Computed values

spinel nickel orthogermanate, +3% uniaxial deformation along [110]; r2SCAN; volume 10.1 Å³ per atom
WRh3 [P6_3/mmc]; HSE06; stiffness matrix element C33 584.6 GPa; stiffness matrix element C44 139.4 GPa; VRH Poisson's ratio 0.300; longitudinal sound velocity vl (polycrystalline) 5.994 km/s; transverse elastic wave velocity in the polycrystal 3.205 km/s; Debye temperature derived from elastic moduli 444.1 K
LiFeHfTiO6 [R3]; PBEsol; formation energy -2.63 eV/atom
V3NbRu2 [P4/mmm]; r2SCAN (remark: without LO-TO splitting); maximum zone-center phonon frequency (no LO-TO splitting) 302 cm^-1
HfTiPt3Ni3 [Fmmm], at 3 GPa; PBEsol; N(E) within ~0.4 eV of EF 0.499 states/eV per atom
La2PdZnP2O2 [P-4m2]; r2SCAN; volume 17.9 Å³ per atom
Sr2Pd4Si3 [I-4m2]; PBEsol; volume 19.5 Å³ per atom
Ba2CaAs2 [Ibam]; r2SCAN; formation energy -1.36 eV/atom
NiZn13 [C2/m]; PBEsol; mean distance d_avg of the 12 nearest atoms from the Ni site 2.550 Å
MoNi3 [Pmmm]; r2SCAN; longitudinal sound velocity vl (polycrystalline) 6.182 km/s; transverse elastic wave velocity in the polycrystal 3.122 km/s; Debye temperature derived from elastic moduli 459.5 K
Ba2WTiO6 [Fm-3m]; HSE06; lowest Γ-point phonon frequency excluding acoustic modes (imaginary reported as negative) 127.7 cm^-1
C10H8Cl2AgI2N2 [P-1], -3.6% biaxial strain in the (001) plane, other dimensions held; LDA; N(E) within ~0.4 eV of EF 0.110 states/eV per atom
U2NiZnSn2 [P-6m2], (0001) in-plane biaxial strain of +3%, no out-of-plane cell relaxation; PBEsol (remark: doubtful: the result may have an error that comes from the set-up or the analysis); highest spin moment of any atom 2.065 μ_B
Ag2CdSiSSe3 [Cm]; GAM; GH 15.02 GPa; Young's modulus (Voigt–Reuss–Hill average) 40.02 GPa; VRH Poisson's ratio 0.332; longitudinal sound velocity vl (polycrystalline) 3.528 km/s; transverse elastic wave velocity in the polycrystal 1.769 km/s
MoRhCu4 [F-43m]; PBEsol; formation energy 0.12 eV/atom
ZrFe2Sn [Fm-3m]; PBEsol; lowest Γ-point phonon frequency excluding acoustic modes (imaginary reported as negative) 205.5 cm^-1
MgTiAg4 [Cmmm], +1.5% uniaxial strain along [100]; HSE06; N(E) within ~0.2 eV of EF 0.344 states/eV per atom; ΔE vs. the undeformed cell 2.008 meV/atom; uniaxial stress (tension positive) 2.395 GPa
NiPO4 [I41md]; PBEsol; highest spin moment of any atom 0.810 μ_B
PtAg3 [P6_3/mmc], initial symmetry P63/mmc; PET-OMAD-S (machine-learned potential); formation energy 0.20 eV/atom
SrSiVSbO8 [P3]; PET-OMat-S (machine-learned potential); lowest Γ-point phonon frequency excluding acoustic modes (imaginary reported as negative) 32.17 cm^-1
EuCuSF [P4/nmm], +1% uniaxial strain along [001]; PBEsol; ⟨ε⊥⟩ -0.316 %
calcium metavanadate [C2/m], (001) in-plane biaxial strain of +1.2%; vdW-DF2; calculated minimum direct band gap 2.760 eV
barium rhodate [P6_3/mmc]; PBEsol; volume 13.9 Å³ per atom
Ag2InBiI6 [R3]; PBEsol; mass density 5.532 g/cm³; average nearest-neighbor distance 2.915 Å; lattice constant a 7.673 Å; c-axis length 22.98 Å; mean distance d_avg of the 6 nearest atoms from the Ag site 3.235 Å